Calculated properties

In₃AlAs₄ (Pm), cadmium-for-aluminum substitution (site 1 of 2), 1 of 4 replaced | TM (remark: doubtful: it includes the strain energy of another functional's geometry) | ΔE_sub 1.2 eV
Ba₅CrN₅ (C2/m), arsenic-for-nitrogen substitution (site 1 of 3), 1 of 20 replaced | DFT (LDA) (remark: doubtful: it includes the strain energy of another functional's geometry) | ΔE_sub 0.4 eV
MgCdZnSe₃ (P3m1), iodine-for-selenium substitution (next to 1 Cd and 3 Mg), 1 of 12 replaced | DFT-HSE06 (remark: doubtful: it includes the strain energy of another functional's geometry) | ΔE_sub 2.1 eV
Ti₃Cu (Pm-3m), vanadium-for-titanium substitution, 1 of 24 replaced | AM05 (remark: doubtful: it includes the strain energy of another functional's geometry) | ΔE_sub 0.1 eV
RhNi₂Zn₃ (P4/mmm), platinum-for-nickel substitution, 1 of 8 replaced | PET-OMat-S (machine-learned potential) | ΔE_sub -0.6 eV
Cs₂LiTlCl₆ (Fm-3m), lead-for-lithium substitution, 1 of 4 replaced | MACE-MPA-0 (machine-learned potential) | ΔE_sub 1.0 eV
MgZrRhCu (F-43m), hafnium-for-zirconium substitution, 1 of 8 replaced | DFT-PBEsol | ΔE_sub -0.1 eV
Mg2SiO4 (P-3m1), C substituting for O (site 1 of 2), 1 in 24 | optB86b-vdW (remark: doubtful: it includes the strain energy of another functional's geometry) | ΔE_sub 9.3 eV
beta-B₃Si, vanadium-for-silicon substitution (site 1 of 2), 1 of 8 replaced | MACE-MPA-0 (machine-learned potential) | ΔE_sub 1.7 eV
Ir2Co3 (I4/mmm), Fe substituting for Ir, 1 in 10 | DFT-PBEsol | ΔE_sub -0.2 eV
L12 MnPt₃, palladium-for-manganese substitution, 1 of 8 replaced | DFT-r2SCAN (remark: doubtful) | ΔE_sub 2.0 eV
CaAgAl₆ (P4/mmm), gallium-for-aluminum substitution (4-fold site), 1 of 24 replaced | SevenNet-l3i5 (machine-learned potential) | ΔE_sub -0.1 eV
LaAuGa₂Al₄ (P4/mmm), cadmium-for-gallium substitution, 1 of 8 replaced | DFT-PBEsol | ΔE_sub 0.6 eV
cubic KTaO₃, radium-for-potassium substitution, 1 of 8 replaced | PET-MAD-S 1.6 (machine-learned potential) | ΔE_sub -1.3 eV
Bi4SeS (P-3m1), I substituting for Se, 1 in 6 | vdW-DF3-opt1 (remark: doubtful: it includes the strain energy of another functional's geometry) | ΔE_sub -0.6 eV
In₄GaAl₃P₈ (Cm), germanium-for-aluminum substitution (site 2 of 2), 1 of 6 replaced | r²SCAN+SOC (remark: doubtful: it includes the strain energy of another functional's geometry) | ΔE_sub 2.4 eV
cubic RbCdF₃, silver-for-cadmium substitution, 1 of 7 replaced | DFT-r2SCAN | ΔE_sub 3.7 eV
NbTi₂Si₂C₅ (P3m1), antimony-for-silicon substitution (site 1 of 2), 1 of 8 replaced | DFT-r2SCAN | ΔE_sub 2.8 eV
CaCu₃O₄ (Cmmm), barium-for-calcium substitution, 1 of 4 replaced | DFT-r2SCAN | ΔE_sub 0.8 eV
Ga₇N₂P₃As₂ (P1), oxygen-for-nitrogen substitution (site 2 of 2), 1 of 4 replaced | SevenNet-0 (machine-learned potential) | ΔE_sub -2.4 eV
Mn5Fe3 (Cmmm), Zn substituting for Fe (next to 4 Fe and 8 Mn), 1 in 12 | PET-OMat-S (machine-learned potential) | ΔE_sub 0.7 eV
Ca₂Bi₂Se₅ (P-3m1), cadmium-for-bismuth substitution, 1 of 8 replaced | SevenNet-0+D3(BJ) (machine-learned potential) | ΔE_sub 0.2 eV
Pt₃In₄ (R-3m), magnesium-for-indium substitution (7-fold site), 1 of 16 replaced | r²SCAN+SOC (remark: doubtful: it includes the strain energy of another functional's geometry) | ΔE_sub -0.3 eV
Li₂BaCaP₂ (P-3m1), cesium-for-barium substitution, 1 of 4 replaced | DFT (LDA) (remark: doubtful: it includes the strain energy of another functional's geometry) | ΔE_sub 2.3 eV
Nb₂TiMoC₄ (I-4m2), silver-for-molybdenum substitution, 1 of 4 replaced | DFT-PBEsol | ΔE_sub 5.0 eV
Ta₂RhC (R-3m), niobium-for-tantalum substitution, 1 of 14 replaced | DFT-HSE06 | ΔE_sub 0.2 eV
TaNbP₂ (Pc), oxygen-for-phosphorus substitution (next to 1 Nb and 5 Ta), 1 of 16 replaced | r²SCAN+D3(BJ)-ATM (remark: doubtful: it includes the strain energy of another functional's geometry) | ΔE_sub -0.1 eV
Sc₃Cu₂Ga₉ (C2/m), hafnium-for-scandium substitution (next to 2 Cu and 10 Ga), 1 of 6 replaced | DFT-PBEsol | ΔE_sub 0.7 eV
BeCdSn₂As₄ (I-4), silicon-for-tin substitution (site 2 of 2), 1 of 8 replaced | DFT (LDA) (remark: doubtful: it includes the strain energy of another functional's geometry) | ΔE_sub -0.1 eV
1T'-TaTe₂ (C2/m), iodine-for-tellurium substitution (site 2 of 3), 1 of 18 replaced | DFT-r2SCAN (remark: doubtful: it includes the strain energy of another functional's geometry) | ΔE_sub -0.3 eV
KBS₂ (R-3c), rubidium-for-potassium substitution, 1 of 6 replaced | DFT (LDA) (remark: doubtful: it includes the strain energy of another functional's geometry) | ΔE_sub 0.0 eV
MgCu4Sn (F-43m), Pb substituting for Sn, 1 in 4 | DFT-PBEsol | ΔE_sub 0.7 eV